Calculated properties

Compound	Space group	Case	Functional	net magnetization [Bohr magnetons per atom]	experiment
1T-Li2MnO2	-	uniaxial strain ∥ [0001]: +1.5%	HSE03	1.00	-
BiFeO3	R3c	+1% biaxial strain in the (10-10) plane	r2SCAN	0.86	BiFeO3 (perovskite): saturation moment per atom = 0.01 μB (in a saturating field, 5 K, weak ferromagnetism of canted antiferromagnet, epitaxial film, SQUID magnetometry)